Ni2SiO4 (Fd-3m) by vdW-DF-cx => bulk modulus B0 217 GPa [experiment: bulk modulus = 227 GPa (spinel, K' fixed at 4)]
hcp elemental cadmium by RPBE => bulk modulus B0 31 GPa [experiment: bulk modulus = 46.7 GPa (hcp)]